Calculated properties

Within DFT-PBEsol, AgAsF4 (P4/mmm) is found to have an effective mass of electrons of 0.49 mₑ.
Within DFT (LDA), ordered NaGaSe0.5Te1.5 (Fmm2) (-2.4% biaxial strain parallel to (010)) (remark: doubtful: the gap is so narrow that the bands may be inverted) is found to have an effective mass of electrons of 0.20 mₑ.
Mg3MoN4 (Pmn2_1) (+0.75% biaxial strain parallel to (010)) was studied in DFT-HSE06 (remark: doubtful), where its effective mass of electrons equals 2.52 mₑ.
potassium hexafluorostannate (K2SnF6) (Fm-3m) was studied in DFT-PBEsol, where its effective mass of electrons equals 0.71 mₑ.
Li4OBr2 (I4/mmm) (+2% biaxial strain in (110), no Poisson relaxation) was studied in AM05, where its effective mass of electrons equals 0.41 mₑ.
Within DFT-PBEsol, CsNa2P (R-3m) (remark: doubtful: the gap is so narrow that the bands may be inverted) is found to have an effective mass of electrons of 0.09 mₑ.
Within HSE06+D3(BJ), C22H12N2O2S (P-1) (at 1.5 GPa) (remark: doubtful) is found to have an effective mass of electrons of 4.01 mₑ.
Within DFT-r2SCAN, ordered Cd0.75Hg0.25S0.5Se0.5 (R3m) is found to have an effective mass of electrons of 0.08 mₑ.
Ga2F3 (C2/m) (at a pressure of 16 GPa) was studied in DFT-PBEsol, where its effective mass of electrons equals 0.42 mₑ.
A 2D form of zinc iodide (ZnI2) was studied in DFT-PBEsol, where its effective mass of electrons equals 0.36 mₑ.
Within LAK, a 2D form of ScSbSe3 (+1.6% in-plane biaxial strain) is found to have an effective mass of electrons of 0.43 mₑ.
Within DFT-PBEsol, Mg2BeZn2Te5 (I-4m2) is found to have an effective mass of electrons of 0.15 mₑ.
Within DFT-HSE06, ordered KTa0.5Nb0.5O3 (Cm) (+1% [001] uniaxial strain) is found to have an effective mass of electrons of 0.60 mₑ.
Within DFT-r2SCAN, a sheet of SnMgSSe (+1.5% biaxial strain in its plane) is found to have an effective mass of electrons of 0.23 mₑ.
boron nitride (BN) (F-43m) was studied in GFN1-xTB (tight binding), where its effective mass of electrons equals 0.92 mₑ.
BaMgS2 (Pmmn) was studied in TASK, where its effective mass of electrons equals 0.50 mₑ.